Simulation summary

| Formula | System | Theory | Remark | Energy of the transition state relative to the neutral passivated site alone and H2 in the gas [eV] |
|---|---|---|---|---|
| an N dangling bond (backed by two Si) near the interface of Si3N4 on the polar faces of Al0.25Ga0.75N | 4.8 Å into the amorphous Si3N4 from interface 2, the N face, (000-1), of Al0.25Ga0.75N against Si3N4, total charge 0, reaction: N-H + H′2 → N-H′ + HH′ | DFT (r2SCAN) | one path at one site in one model; more than one step, with one saddle converged; HSE06 and r2SCAN have different tops; not checked against measurements | 2.27 |